Simulation summary

Crystal  Symmetry  lab value  Method  Remark  Magnetic moment per atom [μB per atom]
W3MoZn4Al8  P21/m  -  r2SCAN+D4  -  0.00
Th₂O₂TeS  #129  -  r2SCAN+rVV10  -  0.00
Co₅Pt₄  #123  -  DFT (r2SCAN)  -  1.30
BiTeOF₇  #2  -  hybrid DFT (HSE06)  -  0.00
KSCN  Pbcm  -  DFT (r2SCAN)  -  0.00
Ni9O14  C2  -  r2SCAN+U  -  0.00
NiPtP₄  #14  -  r2SCAN+rVV10  -  0.00
Zr₂InN MAX phase  -  -  DFT (r2SCAN)  -  0.00
Y₂Hf₂N₃  #166  -  DFT (r2SCAN)  -  0.00
Ba₂VS₄  #62  -  DFT (r2SCAN)  the magnetic order is undecided  0.14
CoMn₃MoN₅  #186  -  DFT (r2SCAN)  -  0.00
ZnHfTiO5  Pmma  -  DFT (r2SCAN)  -  0.00
RhAuSn₂  #11  -  DFT (r2SCAN)  -  0.00
double perovskite Ba₂CdWO₆  -  -  DFT (r2SCAN)  -  0.00
MnN (manganese mononitride)  #75  -  DFT (r2SCAN)  -  0.06
Mn2O3  R-3  -  r2SCAN+U  -  0.00
Cu8OsSi3Se12  P1  -  r2SCANh  -  0.00
Fe₃Se₄ (triiron tetraselenide)  #12  saturation moment per atom = 0.0986 μB (ordered NiAs type)  DFT (r2SCAN)  the magnetic order is undecided  0.00
Rb₂BaAu₄  #166  -  DFT (r2SCAN)  -  0.00
Sc2Co3Ga  P63/mmc  -  DFT (r2SCAN)  -  0.62
Ba₆Sr₄La₂Cu₃O₆N₆  #69  -  DFT (PBEsol)  -  0.00
Cs3NaAu  Cmcm  -  r2SCAN+rVV10  the magnetic order is undecided  0.04
Ra2CePtO6  P-3m1  -  r2SCAN+U  -  0.00
Pt₃Hg₂Ga  #191  -  DFT (r2SCAN)  -  0.00
KZr2Au3Ga3  P-6m2  -  DFT (r2SCAN)  -  0.00
HfMo₇  #229  -  DFT (r2SCAN)  -  0.00
Li₂PtSi₃  #194  -  DFT (r2SCAN)  -  0.00
Zr₂SnGe₂Te  #63  -  DFT (r2SCAN)  -  0.00
SrO (strontium oxide)  #14  -  DFT (r2SCAN)  -  0.00
LuVO₄ (lutetium orthovanadate)  #12  -  r2SCAN+rVV10  -  0.00
BiBS₃  #148  -  HSE06+D3  -  0.00
Mg₈HfSi₇F₄₈  #148  -  DFT (r2SCAN)  -  0.00